DFT results

* orthorhombic Fe$_{2}$SeTe [No. 59], (100)-oriented surface, 7.8-Å-thick slab: vdW-DF-cx work function 4.4 eV
* orthorhombic FeS [No. 62], (001)-oriented surface, 8.4-Å-thick slab: PBE (remark: doubtful) work function 5.2 eV
* orthorhombic GaPtCa [No. 62], (010)-oriented surface, 8.8-Å-thick slab: PBEsol work function 3.6 eV
* NiSb2 [Pnnm], (100) surface, 5.2 Å film: LDA work function 4.6 eV
* Ni2GeSi [P21/m], (001) surface, 17.3 Å film: LDA work function 4.7 eV
* half-Heusler SnPdZr, (110)-oriented surface, 6.7-Å-thick slab: PBEsol work function 4.2 eV
* rhombohedral NiFeAs$_{4}$ [No. 166], (11-20)-oriented surface, 8.2-Å-thick slab: LDA (remark: doubtful) work function 4.8 eV
* B1 BiY, (001)-oriented surface, 12.5-Å-thick slab: PBEsol work function 4.1 eV